Compound  Space group  System  Method  Remark  Result
NbPt8  I4/mmm  (001) surface, 3.9 Å film  GGA-PBEsol  -  work function φ 5.60 eV
La3Rh9B2Ge  P-3m1  neutral B vacancy, 30-atom cell, from the pure elements  SevenNet-l3i5 (machine-learned potential)  doubtful: it relaxed to a cell whose proportions differ from the given one's by over 8%  energy of formation 1.32 eV